Calculated properties

evGW0@r²SCAN predicts that Ag2InF5 (Cmcm) has a calculated smallest valence-to-conduction band gap at the same k-point of 4.410 eV.
DFT-HSE06 predicts that hexagonal WSi2 (P6222) (uniaxial [1-100] strain of -1.6%) has a calculated smallest valence-to-conduction band gap at the same k-point of 1.087 eV.
DFT-HSE06 gives BaAgSeF (P4/nmm) a calculated smallest valence-to-conduction band gap at the same k-point of 2.417 eV and a hole conductivity effective mass (directional harmonic mean) of 0.658 mₑ.
DFT-HSE06 predicts that K3BP2 (C2/c) has a calculated smallest valence-to-conduction band gap at the same k-point of 2.635 eV and a hole conductivity effective mass (directional harmonic mean) of 1.139 mₑ.
DFT-HSE06 gives Sr2Y2O5 (P4/mmm) a calculated smallest valence-to-conduction band gap at the same k-point of 3.901 eV.
DFT-HSE06 gives Ca4Zr3O10 (I4/mmm) a calculated smallest valence-to-conduction band gap at the same k-point of 5.174 eV.
DFT-r2SCAN predicts that Ag2HgSiSe2Te2 (Pm) (uniaxial [001] strain of -3.6%) (remark: doubtful: the gap is so narrow that the bands may be crossed or inverted) has a calculated smallest valence-to-conduction band gap at the same k-point of 0.198 eV.
DFT-r2SCAN predicts that Sr2NiPdS4 (C2/m) (using the Sr2NiPdSe4 cell parameters) has a calculated smallest valence-to-conduction band gap at the same k-point of 0.521 eV.
rVV10 predicts that C13H16Ru (P212121) (at p = 8 GPa) has a calculated smallest valence-to-conduction band gap at the same k-point of 2.966 eV.
When unstrained Sr2Nb2O7 (layered perovskite, Cmc21) is measured, the band gap is 3.9 eV. DFT (LDA) predicts that Sr2Nb2O7 (Cmc21) (uniaxial [100] strain of -3%) has a calculated smallest valence-to-conduction band gap at the same k-point of 3.154 eV.
DFT-HSE06 gives B2PAs (I-42d) a calculated smallest valence-to-conduction band gap at the same k-point of 2.088 eV, a G_VRH of 157.1 GPa, a VRH Young's modulus of 355.8 GPa, a second-order elastic constant C11 of 331.9 GPa, a second-order elastic constant C12 of 75.13 GPa and a second-order elastic constant C13 of 76.44 GPa.
B3PW91 predicts that Cs3RhF6 (C2/m) (-2% uniaxial strain along [010]) has a calculated smallest valence-to-conduction band gap at the same k-point of 4.816 eV.